We ran r²SCAN+rVV10//rev-vdW-DF2 on B2_ad → 2 B_ad on Ir(211) (remark: not checked against measurements) and found that its reaction energy at infinite separation of the adsorbed species is -1.43 eV.
When gaseous SrCp2 (name: bis(cyclopentadienyl)strontium) is calculated with B2GP-PLYP-D3(BJ)//ωB97X-D3(BJ) (remark: not checked against measurements), the vertical ionization energy is 7.92 eV, the adiabatic ionization energy (AIE) is 7.50 eV, the EA_ad is 0.30 eV and the anion vertical detachment energy is 0.43 eV.
We ran ωB97X-D3(BJ) on the gas-phase reaction Mo(cyclo[CH2CHCHCHCHCHCH])(CO)2 + SiF(OH)(OSiH3)2 → MoH(cyclo[CH2CHCHCHCHCHCH])(OSiF(OSiH3)2)(CO)2 (second reactant: a molecular model of a silanol beside a fluoride; surface modeled: silica) (remark: a species has a lower, rearranged form) and found that its ΔS$_{rxn}$ at 298 K and 1 bar is -217.9 J/(mol K) and its ΣZPE(products) − ΣZPE(reactants) is 0.2 kJ mol⁻¹.
When an isolated pair of neutral Ge and Sn atoms (lowest electronic state found, spin-unrestricted) is calculated with scalar-relativistic r²SCAN, the S² expectation value at an internuclear distance of 0.3 Å is 0.00, the S² expectation value at an internuclear distance of 0.35 Å is 2.00, the S² expectation value at an internuclear distance of 0.4 Å is 1.00, the S² expectation value at an internuclear distance of 0.45 Å is 2.01, the S² expectation value at an internuclear distance of 0.5 Å is 2.01 and the S² expectation value at an internuclear distance of 0.6 Å is 0.55.
When a C atom (bonded to 2 H, C and P) of gaseous butylphosphonic acid (BuPO3H2) (molecule in isolation) is calculated with r²SCAN+rVV10, the d(C–H) is 1.09 Å, the length of the C–C bond is 1.53 Å and the d(C–P) is 1.79 Å.
When an hcp Ru bicrystal boundary of symmetric tilt type, GB plane (20$\bar{2}$1), tilt axis [1$\bar{2}$10] is calculated with r²SCAN, the nearest-neighbor Ru-Ru distance (shortest) is 2.35 Å.
We ran GGA-PBEsol on Hf$_{In}$ in bixbyite In$_2$O$_3$ in Ia$\bar{3}$, #206 (In(C2) site, q = +1) and found that its on-site IFC of Hf (softest axis) is 21.6 eV/Å², its middle eigenvalue of the on-site force-constant matrix of Hf is 22.3 eV/Å² and its largest eigenvalue of the on-site force-constant matrix of Hf is 22.9 eV/Å².
When Mg on the Al site at the Σ3 (112)[1$\bar{1}$0] symmetric tilt grain boundary of CsCl-type NiAl (areal solute density 1.24 atoms/nm²) is calculated with RPBE (remark: not checked against measurements), the E$_{seg}$ (best site, relative to the matching site in bulk NiAl, negative if bound) is -0.08 eV.
We ran scalar-relativistic MP2 on a free pair of neutral iodine and cesium atoms (lowest electronic state found, relative to the separated-atom limit) (remark: not checked against measurements) and found that its interaction energy ΔE$_{int}$ at 0.8 Å is 821.6 eV, its interaction energy ΔE$_{int}$ at 0.9 Å is 533.1 eV, its interaction energy ΔE$_{int}$ at 1 Å is 351.9 eV, its interaction energy ΔE$_{int}$ at 1.1 Å is 239.8 eV, its interaction energy ΔE$_{int}$ at 1.2 Å is 167.7 eV and its interaction energy ΔE$_{int}$ at 1.3 Å is 119.6 eV.
When CF3C2H4SH adsorbed on methylated amorphous SiO$_2$ with 2.8 Si-CH$_3$/nm² and 1.4 OH/nm² (model of SiOCH) (A = 1.45 nm² per cell) is calculated with r²SCAN+rVV10 (remark: one patch of a glass that a learned potential made; the slab may have a lower form), the minimum S(molecule)–H(surface) distance is 2.28 Å and the net QTAIM (Bader) charge of the adsorbed species is 0.02 e.
We ran ωB97M-V/C-PCM//B3LYP-D4 on Ga-As bond breaking by HF$_2$⁻(aq) in GaAs modeled as a Ga(OH)$_2$(H$_2$O)-AsH$_2$ cluster (plus 3 explicit H2O, etchant conc. 1 M, route beginning with attachment of the incoming group to the metal) (remark: this method missed its lab check; in ωB97M-V/SMD it lies below a neighboring minimum, so is no barrier from that side; the vibrations don't confirm a saddle; includes the metal's uptake of water; the metal may hold too few waters) and found that its Gibbs free energy change from the isolated reactants to transition state 3 (gallium–arsenic bond scission) at 25 °C is 2.8 kJ mol⁻¹.
We ran HSE06 on Y$_{In}$ in w-InN (using elemental reference phases for the atomic chemical potentials) (remark: an unsure finite-size correction; a hybrid suits this metal reservoir poorly; not checked against measurements) and found that its defect formation energy with E$_F$ halfway between the VBM and CBM is -3.26 eV, its most stable charge state with the Fermi level at midgap is 0.00 e and its formation energy at the VBM for charge state 0 is -3.26 eV.
When H2O adsorbed on a full inhibitor layer of (dimethylamino)trimethylsilane (bound by SiMe3(NMe2) + H* → SiC3H9* + C2H7N; 2.7 per nm²) on amorphous MoO3 with 4.1 OH per nm² (a model of molybdenum's native oxide) (1.46 nm² cell) is calculated with r²SCAN+rVV10 (remark: one patch of a glass that a learned potential made), the dipole moment change per cell upon adsorption (positive end outward = positive) is -0.15 e Å, the zero-point energy correction to the adsorption energy is 0.09 eV and the adsorption entropy ΔS$_{ads}$ at 250 °C and 1 bar, harmonic approximation is -138 J/(mol K).
When the ligand transfer F* + SiHCl(CH3)2 → Cl* + SiHF(CH3)2, which hands Cl to a top Al atom (originally bonded to 5 F) on α-AlF$_3$(01$\bar{1}$2) (CN = 5 site) (surface area of 1.92 nm² per cell) is calculated with ωB97M-V//r²SCAN+rVV10 (remark: r2SCAN+rVV10 missed its lab check on barriers), the intrinsic activation energy (relative to the adsorbed reactant) is 0.60 eV, the transition state energy with respect to the separated reactants is -0.50 eV and the reverse barrier height referenced to the adsorbed products is 0.47 eV.
When the conversion of adsorbed MoCl$_5$ and adsorbed SiCl$_3$ into adsorbed MoCl$_4$ and adsorbed SiCl$_4$ on Si-terminated Mo$_3$Si(110) is calculated with harmonic transition-state theory on rev-vdW-DF2 (remark: this method missed its lab check on barriers; a lower minimum than the products' lies just after the saddle), the 300 °C reverse rate constant per site at unit coverages, log10(k/s⁻¹) is 13.1.
When the reaction C2H5S* + H2 → EtSH + H* at a full inhibitor layer of ethanethiol (bound by EtSH + OH* → C2H5S* + H2O; 4.5 per nm²) on OH-terminated amorphous Al$_2$O$_3$ (7.2 OH nm⁻²) (A = 1.11 nm², P = 10 Pa) is calculated with transition-state theory on r²SCAN+rVV10 (remark: this method missed its lab check on layers' densities and losses; an approximate top, which may be no true saddle; one patch of a glass that a learned potential made; the slab has a lower form), the common logarithm of the net per-site reaction rate in s⁻¹ at 150 °C, competition from other reactions ignored is -14.7, the common logarithm of the net per-site reaction rate in s⁻¹ at 250 °C, competition from other reactions ignored is -11.5, the common logarithm of the net per-site reaction rate in s⁻¹ at 350 °C, competition from other reactions ignored is -9.3 and the common logarithm of the net per-site reaction rate in s⁻¹ at 450 °C, competition from other reactions ignored is -7.7.